- ordered Ba0.5Sr0.5MgPH (P3m1), 1:1 superlattice: DD-RSH-CAM calculated band gap Eg 2.5 eV